Calculated properties

At the r2SCAN meta-GGA level, Ru substituting for Si at the tetragonal MoSi2(110)/Ti-terminated TiN(111) coincidence interface (one solute per 0.71 nm² of interface, lattice-matched at 4:9 surface cells with a 0.1° twist, mismatch strain of 0.9% and 0.6% taken up by TiN) (remark: not checked against measurements; an idealized interface, with no sites tried inside the TiN; may not be fully relaxed) shows a segregation energy at the most stable site, relative to a substitutional site in bulk MoSi2 (negative = favorable segregation) of -2.66 eV.